First-principles data

Pd2Pt5Al (Pbam) was studied in r2SCAN, where its CIELAB lightness equals 87, its CIE 1976 a* coordinate equals 0.00, its b* value equals 4 and its chroma (C*_ab) equals 4.
VCr3Rh4 (I4/mmm) was studied in r2SCAN, where its total magnetic moment per atom equals 0.00 μ_B/atom.
Within r²SCAN shifted to the HSE06 gap, NaLi2US4 (I-4m2) is found to have a theoretical absorption onset relative to the band gap of 0.27 eV, an energy at which direct absorption first reaches 10 per micrometre of 2.89 eV, a 589 nm absorption coefficient due to k-conserving transitions of 0.00 per μm and an ideal solar cell efficiency for a 0.5 μm thick absorber with direct absorption only of 11.4 %.
Cs4BeBi2 (R-3m) was studied in r²SCAN+rVV10, where its in-plane (ab) electron effective mass equals 0.31 m₀ and its electron effective mass m_e* along the c direction equals 0.26 m₀.